crystal  symmetry  system  theory  remark  result
amorphous In-Zn oxide (In:Zn = 1:5)  -  O atom (bonded to 4 Zn; 2.55 Å from the defect) at an O vacancy with one H 2.7 Å away (charge -1; as H on metal; the missing O was bonded to 4 Zn; the metals nearest to the vacant site are Zn at 1.6 Å, Zn at 1.7 Å, Zn at 1.7 Å, Zn at 2.8 Å and Zn at 3.1 Å)  DFT (r2SCAN)  not checked against measurements; a learned potential made the glass; metals trap two of the electrons, and in HSE06 such forms are almost never as stable as charge +1; without the cell's charged background, about 0.2 eV higher per unit of positive charge; with the core hole its sign may differ  O 1s XPS binding energy shift (initial-state approximation) referenced to the mean of all O sites in the defect-free film 0.35 eV; O 1s binding energy shift without final-state effects, relative to the same atom in the absence of the defect 0.02 eV
monoclinic HfO2  P21/c  C on O's site next to Si on Hf's site, on the O site with 4 Hf neighbours at a mean 2.20 Å, net spin 1 μB at charge +1 and 0 μB at charge 0  DD-r2SCAN  it has rearranged away from the named sites; one charge is never the lowest (negative U); the host also self-traps holes; such barriers missed their lab check, and real ones can be far lower  ΔE_b for hole capture, q = 0 (classical, from potential energy curves along the configuration coordinate) 1.68 eV; ΔE_b for h⁺ capture (Marcus), initial charge state 0 1.71 eV
amorphous Si4O5N2  -  reaction Si-O + HCl → Si-Cl + H-O of one molecule with one Si-O bond, at one 1.62 Å bond picked as typical, with the attacked Si bonded to 3 O and 1 N, and the leaving O to 2 Si at an angle of 124° to the bond, with the molecule beside it, before it reacts  r2SCAN+rVV10  a learned potential made the glass  net Bader charge of the silicon atom under attack 3.24 e; Bader charge on the leaving O atom -1.63 e; AIM charge on the chlorine atom from the reactant molecule -0.50 e; Bader charge of the transferred hydrogen 0.42 e
amorphous mixed oxide of indium, gallium and zinc in the atomic proportions 1:4:1  -  Ga atom (neighbours O at 1.84, 1.86 and 1.94 Å; H at 1.58 Å; nearest metal Ga at 3.09 Å; 1.58 Å from the defect) at an O vacancy holding one H (charge +1; as H on metal; the missing O was bonded to 2 Ga and 1 Zn; nearest metals Ga at 1.7 Å, Ga at 2.2 Å, Zn at 2.7 Å, Ga at 2.9 Å and Ga at 3.5 Å)  LAK on r2SCAN geometries  such values missed their lab check; a learned potential made the glass; the sign means little, as η is near 1  quadrupole interaction constant C_Q of the ⁷¹Ga nucleus -21.0 MHz; asymmetry parameter of the nuclear quadrupole interaction 0.96
zinc-blende ZnS  -  Fe_Zn  hybrid DFT (HSE06)  this method missed its lab check  highest stable defect charge state 1 e; minimum stable charge q_min -1 e
F-covered Si(100)-p(2×1) with all dimers doubly occupied (one F per dimer Si)  -  O atom (in O2Ru; bonded to Ru) of reacted RuO4 (split into O2Ru (on Si) and 2 × O (on Si)), adsorbate coverage of 0.85 per nm²  r2SCAN on r2SCAN+rVV10 geometries  other products may be lower; less sure, as electrons probably drifted into a level that the hole pulls down  Bader charge on O in the core-hole state, including the charge of the hole -0.44 e; Bader electrons gained by the adsorbate upon core-hole creation (overestimates the charge transfer) 0.85
the reaction HfNI* + H* → HfN* + HI* on Hf/N-terminated HfN(100)  -  -  RPBE//rev-vdW-DF2  freeing the products takes more than this barrier; the path's real top is probably higher; only an estimate, as no saddle converged; a reactant or product has no intact minimum  activation barrier with respect to the separately adsorbed reactants 2.72 eV
wurtzite gallium mononitride  P63mc, No. 186  In_Ga–V_Ga, charge -1, spin 1, about Cs symmetry, nucleus: Ga with 4 N at 1.87 to 1.97 Å, 3.86 Å from the atom with the most spin  hybrid DFT (HSE06)  the isotropic part lacks core polarization  gallium-69 hyperfine parameter along the principal axis of weakest coupling -4.10 MHz; middle principal value of A(⁶⁹Ga) by magnitude -4.58 MHz; ⁶⁹Ga A-tensor eigenvalue of largest magnitude -4.75 MHz
Sn substituted for a single top-layer Ti atom at the Si/Ti-terminated (131) face of C54-structured TiSi2  -  c > b > a cell setting  rev-vdW-DF2  this method missed its lab check on pure metals  energy to substitute tin for titanium, with solid α-tin and solid titanium as reservoirs 0.95 eV; segregation energy E_seg with respect to the same type of site at a depth of 4.6 Å (negative if this site is favoured) -3.14 eV
near-interface oxygen vacancy in the HfO2/In-terminated InP(001) stack  -  3.3 Å into the amorphous HfO2 from interface 1, the upper cation-terminated (001) face of InP against HfO2, at a site bonded to 4 Hf  TASK  one site in one model; not converged with the cell's size; a lower structure may be missing; the same calculation in HSE06 missed its lab check  effective correlation energy U_eff at charge state +1 -3.10 eV
dissociation of adsorbed CH3OH to adsorbed CH3 and OH on the Mo(321) surface with N(CH3)2 preadsorbed at a coverage of 3.6 nm⁻²  -  in-plane cell area 1.11 nm²  rev-vdW-DF2  -  transition-state C–O bond length for the bond being broken 1.94 angstrom; modulus of the imaginary harmonic frequency of the transition structure on a rigid slab 479 cm⁻¹; q_Bader(ads) at the TS -0.35 e; zero-point vibrational energy correction to the forward reaction barrier -0.10 eV
amorphous Ga-Zn oxide (Ga:Zn = 1:2)  -  H atom (of a hydroxyl; nearest O at 1.002 and 1.57 Å; its O has Ga at 1.83 Å (which has 4 O), Zn at 1.98 Å (4 O)) at an O vacancy holding two H (charge +2; as one H on metal and a hydroxyl; the missing O was bonded to 2 Ga and 1 Zn; nearest metals Ga at 1.9 Å, Ga at 1.9 Å, Ga at 2.9 Å, Zn at 3.0 Å and Zn at 3.3 Å)  DFT (r2SCAN)  such values missed their lab check, which had only other elements; a learned potential made the glass  quadrupolar coupling C_Q(²H) 0.186 MHz; asymmetry parameter of the nuclear quadrupole interaction 0.10